Compound & Space group & System & Method & Result \\
\hline
normal spinel MgAl2O4 & - & -0.8% uniaxial deformation along [110] & PET-MAD-S 1.6 (machine-learned potential) & strain-induced change in total energy 0.557 meV/atom; tension-positive uniaxial stress -2.321 GPa \\
InGaS2Se & Cmc21 & -2.25% uniaxial deformation along [010] & SevenNet-0+D3(BJ) (machine-learned potential) & strain-induced change in total energy 1.118 meV/atom; tension-positive uniaxial stress -0.700 GPa \\
Al4PAs3 & Pmm2 & -3% uniaxial deformation along [001] & PBEsol & strain-induced change in total energy 4.463 meV/atom; tension-positive uniaxial stress -2.031 GPa \\
rutile-type IrO2 & - & [001] axis strained by +3%, remaining dimensions unchanged & SevenNet-0 (machine-learned potential) & strain-induced change in total energy 13.98 meV/atom; tension-positive uniaxial stress 13.09 GPa \\
InAl2P3 & Imm2 & +2.4% biaxial strain parallel to (001), zero out-of-plane strain & SevenNet-0 (machine-learned potential) & strain-induced change in total energy 13.44 meV/atom; average in-plane stress (tensile positive) 3.791 GPa \\
SbSeCl & C2/m & (100) in-plane biaxial strain of +1% & r2SCAN+D3(BJ) & strain-induced change in total energy 0.769 meV/atom; average in-plane stress (tensile positive) 0.453 GPa \\
CuBS2 & I-42d & +1% uniaxial strain along [110] & LDA & strain-induced change in total energy 0.780 meV/atom; tension-positive uniaxial stress 1.974 GPa \\
Ga3AlAs2Sb2 & Pmm2 & (100) in-plane biaxial strain of +0.8% & r2SCAN & strain-induced change in total energy 1.388 meV/atom; average in-plane stress (tensile positive) 1.066 GPa \\